First-principles data

* dehydrogenation of NH$_{3}$* to NH$_{2}$* by adsorbed N,N'-dimethylacetamidinate to form the adsorbed amidine on Cu(111), HMe-amd: N,N'-dimethylacetamidine, Me-amd: N,N'-dimethylacetamidinate: rev-vdW-DF2 N-H distance in the transition state (breaking bond) 1.72 Å, N-H distance in the transition state (forming bond) 1.08 Å, magnitude of the transition state's imaginary frequency (rigid slab) 104 cm-1, net Bader charge on the adsorbate in the transition state -0.42 e, zero-point correction to the forward barrier -0.04 eV
* the reaction NH2* → NH* + H* on N-terminated ε-TaN(10-11): rev-vdW-DF2 N-H distance in the transition state (breaking bond) 1.44 Å, magnitude of the transition state's imaginary frequency (rigid slab) 1358 cm-1, net Bader charge on the adsorbate in the transition state -1.05 e, zero-point correction to the forward barrier -0.19 eV
* dissociation of adsorbed N$_{2}$H$_{4}$ into adsorbed NH$_{2}$NH and H on Ru(0001) with 1.9 preadsorbed Cp ligands per nm², surface cell area 1.59 nm²: rev-vdW-DF2 N-H distance in the transition state (breaking bond) 1.49 Å, magnitude of the transition state's imaginary frequency (rigid slab) 1092 cm-1, net Bader charge on the adsorbate in the transition state -0.24 e, zero-point correction to the forward barrier -0.25 eV
* cleavage of hydrogen from surface-bound CNH, with CN and H both staying adsorbed, on Al$_{3}$Ta(110) terminated by aluminum: rev-vdW-DF2 N-H distance in the transition state (breaking bond) 1.55 Å, magnitude of the transition state's imaginary frequency (rigid slab) 1066 cm-1, net Bader charge on the adsorbate in the transition state -2.42 e, zero-point correction to the forward barrier -0.18 eV
* surface reaction Mo(NH)(CO)(ads) → MoN(CO)(ads) + H(ads) on the Mo/N-terminated (001) plane of β-Mo$_{2}$N: rev-vdW-DF2 N-H distance in the transition state (breaking bond) 1.41 Å, magnitude of the transition state's imaginary frequency (rigid slab) 1246 cm-1, net Bader charge on the adsorbate in the transition state -1.09 e, zero-point correction to the forward barrier -0.21 eV
* the reaction CNH* → CN* + H* on Ni-terminated δ-Ni2Si(100) (axes b < a < c): rev-vdW-DF2 N-H distance in the transition state (breaking bond) 1.41 Å, magnitude of the transition state's imaginary frequency (rigid slab) 1154 cm-1, net Bader charge on the adsorbate in the transition state -0.48 e, zero-point correction to the forward barrier -0.16 eV
* the reaction CCNH* → CCN* + H* on Ni/Si-terminated NiSi(111): rev-vdW-DF2 N-H distance in the transition state (breaking bond) 1.66 Å, magnitude of the transition state's imaginary frequency (rigid slab) 1011 cm-1, net Bader charge on the adsorbate in the transition state -2.94 e, zero-point correction to the forward barrier -0.19 eV
* the reaction HMe-amd* → Me-amd* + H* on Al/Co-terminated CoAl(110), HMe-amd: N,N'-dimethylacetamidine, Me-amd: N,N'-dimethylacetamidinate: rev-vdW-DF2 N-H distance in the transition state (breaking bond) 1.40 Å, magnitude of the transition state's imaginary frequency (rigid slab) 988 cm-1, net Bader charge on the adsorbate in the transition state -0.42 e, zero-point correction to the forward barrier -0.18 eV
* the reaction NH3* + Cl* → NH2* + HCl* on Si-terminated PtSi(011) (axes b < a < c): rev-vdW-DF2 N-H distance in the transition state (breaking bond) 2.54 Å, H-Cl distance in the transition state (forming bond) 1.30 Å, magnitude of the transition state's imaginary frequency (rigid slab) 263 cm-1, net Bader charge on the adsorbate in the transition state -0.76 e, zero-point correction to the forward barrier -0.20 eV
* decomposition of surface-bound CH$_{2}$NH to surface-bound CH$_{2}$N and hydrogen adatom on W(110): rev-vdW-DF2 N-H distance in the transition state (breaking bond) 1.40 Å, magnitude of the transition state's imaginary frequency (rigid slab) 1227 cm-1, net Bader charge on the adsorbate in the transition state -1.00 e, zero-point correction to the forward barrier -0.13 eV
* reaction Hf(N(CH3)2)2(NH)* → Hf(N(CH3)2)2N* + H* on Hf/N-terminated HfN(100): rev-vdW-DF2 N-H distance in the transition state (breaking bond) 1.52 Å, magnitude of the transition state's imaginary frequency (rigid slab) 1335 cm-1, net Bader charge on the adsorbate in the transition state -1.01 e, zero-point correction to the forward barrier -0.12 eV
* NH* + O* -> OH* + N* step on the Mo(111) slab: rev-vdW-DF2 N-H distance in the transition state (breaking bond) 1.28 Å, H-O distance in the transition state (forming bond) 1.29 Å, magnitude of the transition state's imaginary frequency (rigid slab) 1389 cm-1, net Bader charge on the adsorbate in the transition state -1.95 e, zero-point correction to the forward barrier -0.12 eV
* H–N bond scission in NH* to give H* and N* on Al-terminated γ-TiAl(110): rev-vdW-DF2 N-H distance in the transition state (breaking bond) 1.46 Å, magnitude of the transition state's imaginary frequency (rigid slab) 1328 cm-1, net Bader charge on the adsorbate in the transition state -2.13 e, zero-point correction to the forward barrier -0.17 eV
* cleavage of hydrogen from surface-bound CH$_{2}$CNH, with CH$_{2}$CN and H both staying adsorbed, on CoSi$_{2}$(111) terminated by silicon: rev-vdW-DF2 N-H distance in the transition state (breaking bond) 1.52 Å, magnitude of the transition state's imaginary frequency (rigid slab) 1292 cm-1, net Bader charge on the adsorbate in the transition state -2.01 e, zero-point correction to the forward barrier -0.18 eV
* reaction HiPr-amd* → iPr-amd* + H* on Al-terminated θ-CuAl2(001), HiPr-amd: N,N'-diisopropylacetamidine, iPr-amd: N,N'-diisopropylacetamidinate: rev-vdW-DF2 N-H distance in the transition state (breaking bond) 1.55 Å, magnitude of the transition state's imaginary frequency (rigid slab) 1086 cm-1, net Bader charge on the adsorbate in the transition state -2.36 e, zero-point correction to the forward barrier -0.25 eV
* the reaction NH2N* → NHN* + H* on Ir(211): rev-vdW-DF2 N-H distance in the transition state (breaking bond) 1.47 Å, magnitude of the transition state's imaginary frequency (rigid slab) 1042 cm-1, net Bader charge on the adsorbate in the transition state -0.34 e, zero-point correction to the forward barrier -0.20 eV
* HN(CH$_{3}$)$_{2}$* → N(CH$_{3}$)$_{2}$* + H* on N/Ti-terminated TiN(100): rev-vdW-DF2 N-H distance in the transition state (breaking bond) 1.53 Å, magnitude of the transition state's imaginary frequency (rigid slab) 406 cm-1, net Bader charge on the adsorbate in the transition state -0.15 e, zero-point correction to the forward barrier -0.20 eV
* H–N bond scission of NH* to H* + N* over the Si termination of NbSi$_{2}$(10-12): rev-vdW-DF2 N-H distance in the transition state (breaking bond) 1.51 Å, magnitude of the transition state's imaginary frequency (rigid slab) 1375 cm-1, net Bader charge on the adsorbate in the transition state -1.90 e, zero-point correction to the forward barrier -0.18 eV
* the reaction NH* → H* + N* on Si-terminated hexagonal MoSi2(10-11): rev-vdW-DF2 N-H distance in the transition state (breaking bond) 1.56 Å, magnitude of the transition state's imaginary frequency (rigid slab) 1352 cm-1, net Bader charge on the adsorbate in the transition state -1.77 e, zero-point correction to the forward barrier -0.18 eV
* Br* + NH$_{3}$* → HBr* + NH$_{2}$* on Al-terminated Al$_{3}$Ti(110): rev-vdW-DF2 (remark: a lower path, on which other bonds change too, may exist) N-H distance in the transition state (breaking bond) 1.68 Å, H-Br distance in the transition state (forming bond) 1.55 Å, magnitude of the transition state's imaginary frequency (rigid slab) 347 cm-1, net Bader charge on the adsorbate in the transition state -0.87 e, zero-point correction to the forward barrier -0.16 eV
* elementary step NH$_{2}$NH* → NHNH* + H* on F-covered Rh(111) with 11.9 preadsorbed F atoms per nm², surface cell area 1.01 nm²: rev-vdW-DF2 (remark: the barrier may be too high, as the path starts above the reactants' lowest state) N-H distance in the transition state (breaking bond) 1.57 Å, magnitude of the transition state's imaginary frequency (rigid slab) 910 cm-1, net Bader charge on the adsorbate in the transition state 0.12 e, zero-point correction to the forward barrier -0.21 eV
* surface reaction CH$_{3}$NH$_{2}$_ads → CH$_{3}$NH_ads + H_ads on C54-type TiSi$_{2}$(131) terminated by both Si and Ti atoms (axis convention a < b < c): rev-vdW-DF2 N-H distance in the transition state (breaking bond) 1.52 Å, magnitude of the transition state's imaginary frequency (rigid slab) 1062 cm-1, net Bader charge on the adsorbate in the transition state -0.44 e, zero-point correction to the forward barrier -0.23 eV
* cleavage of hydrogen from surface-bound CH$_{2}$NH$_{2}$, with CH$_{2}$NH and H both staying adsorbed, on NiSi$_{2}$(111) terminated by silicon: rev-vdW-DF2 N-H distance in the transition state (breaking bond) 1.54 Å, magnitude of the transition state's imaginary frequency (rigid slab) 1216 cm-1, net Bader charge on the adsorbate in the transition state -1.21 e, zero-point correction to the forward barrier -0.17 eV
* NH$_{3}$* → NH$_{2}$* + H* step on the Si-terminated RhSi(011) slab (MnP prototype, axes b < a < c): rev-vdW-DF2 N-H distance in the transition state (breaking bond) 1.46 Å, magnitude of the transition state's imaginary frequency (rigid slab) 1128 cm-1, net Bader charge on the adsorbate in the transition state -0.38 e, zero-point correction to the forward barrier -0.22 eV